r2SCAN ΔSCF on r2SCAN+rVV10 geometries gives an N atom (in C16H41HfN4; bonded to H, 2 C and Hf; donating an H bond to O) of reacted Hf(NEt2)4 (turned into C16H41HfN4 (with H from the slab, on O)) on silanol-terminated SiO2 (α-cristobalite, (101) face) with 4.9 single ≡Si–OH sites per nm² (adsorbate coverage of 0.61 per nm²) (remark: not checked against measurements; other products may be lower) a core-level N 1s binding-energy shift (relative to N bonded to 2 C and Hf in gaseous Hf(NEt2)4) of 2.20 eV, an initial-state part of the N 1s shift (relative to N bonded to 2 C and Hf in gaseous Hf(NEt2)4) of 2.23 eV and a final-state (screening) part of the N 1s shift (relative to N bonded to 2 C and Hf in gaseous Hf(NEt2)4) of -0.03 eV.